DFT results

AgBC4N4 (space group P-43m, No. 215) by PBEsol+D3(BJ) => atomic volume 18.0 Å³/atom